Q: What does DFT (PBEsol) give for a Pb-on-Zr substitution (site 1 of 3) in HfZr5N6 in P-6m2 (on 1 of 20 sublattice sites)?
A: The density of states within about 0.4 eV of the Fermi level is 0.268 states/eV per atom.

Task: estimate the r2SCAN meta-GGA result for Zn2Ga3Al6 in R-3m.
Answer: density of states within about 0.4 eV of the Fermi level 0.339 states/eV per atom

Q: What does HSE06 hybrid DFT give for Sc5S6 in C2/m?
A: The density of states within about 0.4 eV of the Fermi level is 0.320 states/eV per atom.

Q: What does HSE06 hybrid DFT give for Ag substituting for Rh in Nb2RhCo2 in P4/mbm (1 in 6)?
A: The density of states within about 0.4 eV of the Fermi level is 0.362 states/eV per atom.

Task: estimate the WC result for a Cd-on-Zn substitution in Mg5AgZn2 in I4/mcm (doped with 12.5% cadmium).
Answer: density of states within about 0.4 eV of the Fermi level 0.323 states/eV per atom

Task: estimate the HSE06 hybrid DFT result for Be2Zr in Cmmm.
Answer: density of states within about 0.4 eV of the Fermi level 0.491 states/eV per atom

Q: What does r2SCAN+SOC give for a Li-on-Ce substitution in CeFe2P2 in I4/mmm (on 1 of 5 sublattice sites)?
A: The density of states within about 0.4 eV of the Fermi level is 1.032 states/eV per atom.

Q: What does r2SCAN+SOC give for Hf3CP in Cmcm?
A: The density of states within about 0.4 eV of the Fermi level is 0.350 states/eV per atom.